{"compound": "BaSr2F6", "space_group": "I4/mmm, no. 139", "system": "H_i center", "method": "HSE06", "ε(+1/-1) − Ev [eV]": 5.55, "Ec − ε(+1/-1) [eV]": 3.11}
{"compound": "FeN2(100)", "space_group": "Pnnm, no. 58", "system": "N-terminated, with Fe beneath", "method": "r²SCAN", "scalar surface stress ½ Tr f (positive if tensile) [N/m]": -0.7}
{"compound": "CeReB4(010)", "space_group": "Pbam, no. 55", "system": "terminated by 2 B, with Ce beneath", "method": "r²SCAN", "scalar surface stress ½ Tr f (positive if tensile) [N/m]": 2.4}
{"compound": "Cu2HfTe3", "space_group": "C2/m, no. 12", "system": "Cr_Hf center", "method": "r²SCAN with HSE06 band edges", "remark": "further charges may be stable", "no. of unpaired e⁻ (charge -1)": 3}
{"compound": "Cs3MnO3(011)", "space_group": "P-1, no. 2", "system": "Cs-terminated, with Cs and Cs beneath", "method": "r²SCAN+U", "remark": "The ionisation energy lies outside the usual range, so it may be wrong", "scalar surface stress ½ Tr f (positive if tensile) [N/m]": 0.5}
{"compound": "beta-Ga2O3", "system": "(V_O–C_O) defect complex", "method": "HSE06", "remark": "the host may rearrange around C_O–v_O(+4); the host may rearrange around C_O(+2)", "association energy (positive means attraction) for C_O^+2 + V_O^+2 -> (C_O-V_O)^+4 [eV]": -0.61}
{"compound": "Sr2NbO3N(100)", "space_group": "Cmcm, no. 63", "system": "O-terminated, with Sr beneath", "method": "r²SCAN", "scalar surface stress ½ Tr f (positive if tensile) [N/m]": 0.7}
{"compound": "Cu10Hg3Zn2Sn5S20(001)", "space_group": "C2, no. 5", "system": "S-terminated, with Cu, S, Sn, S, Cu, S, Hg, S, Cu and S beneath, from the bulk band edges", "method": "r²SCAN", "ionization potential (IP) [eV]": 6.17}
{"compound": "α-LaB3O6", "system": "C_O center, 8f lattice site located at 0.1, 0.31, 0.99", "method": "r²SCAN with HSE06 band edges", "ε(+4/+2) − Ev [eV]": 1.45, "Ec − ε(+4/+2) [eV]": 5.95, "ε(+2/+1) − Ev [eV]": 2.85, "Ec − ε(+2/+1) [eV]": 4.55, "ε(-1/-2) − Ev [eV]": 4.06, "Ec − ε(-1/-2) [eV]": 3.34}
{"compound": "MgCu2-type SrAl2(110)", "system": "terminated by half a plane of Al, with SrAl beneath", "method": "r²SCAN", "scalar surface stress ½ Tr f (positive if tensile) [N/m]": 0.4}
{"compound": "hexagonal Y2O2S(0001)", "space_group": "P-3m1, no. 164", "system": "O-terminated, with Y beneath, from the bulk band edges", "method": "r²SCAN", "E_vac − E_CBM [eV]": 2.12}
{"compound": "Ba2TeSe2", "space_group": "I4/mmm, no. 139", "system": "Cl_Se center", "method": "r²SCAN+rVV10 with HSE06 band edges", "ε(+1/0) − Ev [eV]": 1.16, "Ec − ε(+1/0) [eV]": 0.81, "ε(0/-1) − Ev [eV]": 1.20, "Ec − ε(0/-1) [eV]": 0.77}
{"compound": "γ-TaON(110)", "system": "O-terminated, with N beneath", "method": "r²SCAN", "surface energy [J/m^2]": 1.07}
{"compound": "LiNiCl4", "space_group": "P-1, no. 2", "method": "r²SCAN+U+rVV10", "Ni–Cl nearest-neighbor distance [angstrom]": 2.23, "Li–Cl nearest-neighbor distance [angstrom]": 2.45}
{"compound": "Mn0.75Zn0.25S", "space_group": "F-43m, no. 216", "system": "disordered solid solution", "method": "r²SCAN", "formation energy per atom [eV atom⁻¹]": -1.07}
{"compound": "CdZn2S3", "space_group": "Cc, no. 9", "system": "Cr_Zn center, site 4a: 0.0 0.25 0.5", "method": "HSE06", "ε(+1/0) − Ev [eV]": 0.81, "Ec − ε(+1/0) [eV]": 2.01, "ε(0/-1) − Ev [eV]": 2.72, "Ec − ε(0/-1) [eV]": 0.09}